Simulation summary

Calculations on YCuTe₂ (P2/m, No. 10) with r²SCAN+rVV10 yield a ρ_calc of 6.16 g cm⁻³, an energy above the lowest-energy combination of other phases of 22 meV per atom and an energy of cohesion of 4.43 eV atom⁻¹.